First-principles data

When LuCuO₃ (space group Cmc2₁) is calculated with r2SCAN+U, the bulk modulus B0 is 157 GPa.